Computed values

| compound | symmetry | system | theory | remark | result |
|---|---|---|---|---|---|
| ytterbium ruthenium phosphide YbRu2P2 | I4/mmm, tetragonal | - | HSE | - | formation energy from the elements -1.1 eV atom⁻¹ |
| LaRhAs | I41md | -2.25% biaxial strain in the (001) plane, other dimensions held | PET-OMat-S (machine-learned potential) | - | lowest ω_opt(Γ) (< 0 if imaginary) 56.94 cm^-1 |
| magnesium zirconium nitride Mg2ZrN2 | P-3m1, trigonal | - | PET-OMat-S (machine-learned potential) | without LO-TO splitting | ω_max(Γ) 470 cm^-1 |
| ZrSn2S2Se4 | P3m1, trigonal | -2.4% uniaxial strain along [0001] | HSEsol | - | theoretical electronic band gap 1.2 eV |